TiTaCN (P3m1, no. 156) by PBEsol (remark: without LO-TO splitting) -> top optical phonon 747 cm⁻¹